First-principles data

[r2SCAN+rVV10 + harmonic transition-state theory on rescaled r2SCAN geometries and vibrations] TiSi2 (space group Fddd), P migration by the interstitial mechanism, at rest P takes a site of Si and pushes that atom out, with a the shortest axis and c the longest, in the fastest direction, along [100] (remark: not checked against measurements; the lowest interstitial has a host atom off its site, which may take a high barrier to reach; in the undisturbed crystal it would dissolve less, bind to vacancies more strongly and perhaps move faster; one saddle of the network is mostly a move of host atoms, with an assumed prefactor; an unconverged hop may be higher; most of the impurity would be trapped at vacancies, so a measured diffusivity would be lower): log₁₀ D (D in m²/s) at 100 °C = -13.8, log₁₀ D (D in m²/s) at 400 °C = -11.3, log₁₀ D (D in m²/s) at 800 °C = -10.3, activation energy for diffusion from the Arrhenius slope at 400 °C = 0.39 eV